DFT results

With HSE06 on r²SCAN geometries, we obtain for an O atom (bonded to 2 In and 1 Ga; 2.67 Å from the defect) at interstitial H (charge -1; as a hydroxyl; nearest metals In at 2.4 Å, Ga at 2.5 Å, In at 2.5 Å, In at 2.7 Å and Ga at 3.0 Å) in amorphous oxide of In and Ga in the atomic ratio 1:1 (remark: such values missed their lab check; a learned potential made the glass; metals trap two of the electrons, and in HSE06 such forms are almost never as stable as charge +1; includes a lasting rearrangement of the glass) a quadrupole coupling C_Q of ¹⁷O of 4.66 MHz.